{"formula": "rutile molybdenum dioxide", "xc": "PBEsol+DMFT", "largest lasting moment of a d shell in the paramagnet [μB]": 1.634, "largest instantaneous moment of a d shell [μB]": 2.123}
{"formula": "rhombohedral CoCuO3", "sg": "R-3", "xc": "PBEsol+DMFT", "largest lasting moment of a d shell in the paramagnet [μB]": 0.553, "largest instantaneous moment of a d shell [μB]": 1.476}
{"formula": "L12 CoPt3", "case": "(1 1 1) surface plane, 6.6 Å film", "xc": "PBEsol+DMFT", "largest lasting moment of a d shell in the paramagnet [μB]": 1.881, "largest instantaneous moment of a d shell [μB]": 2.031}
{"formula": "NiHfAs2", "case": "thin (001)-oriented layer, about 13 Å thick (on the ordered crystal's own axes), with Sb for the outermost As", "xc": "PBEsol+DMFT", "largest lasting moment of a d shell in the paramagnet [μB]": 0.040, "largest instantaneous moment of a d shell [μB]": 0.998, "mass enhancement of the quasiparticles": 1.101}